The La_Al–La_Al center in sapphire (aluminum(III) oxide) (charge +1, spin 1/2, about C1 symmetry, nucleus: Al with 6 O at 1.85 to 1.99 Å, 1.87 Å from the atom with the most spin) was studied in r2SCAN on HSE06 geometries, where its quadrupole coupling eQVzz/h of ²⁷Al equals 2.53 MHz and its net spin on the atom (in its Voronoi cell) equals -0.005 electrons. Within r2SCAN on HSE06 geometries, the Sc_Al–Y_Al center in aluminium nitride (charge -1, spin 1/2, about C1 symmetry, nucleus: Al with 4 N at 1.85 to 1.90 Å, 5.4 Å from the atom with the most spin) is found to have a quadrupole coupling eQVzz/h of ²⁷Al of -2.65 MHz and a net spin on the atom (in its Voronoi cell) of 0.004 electrons.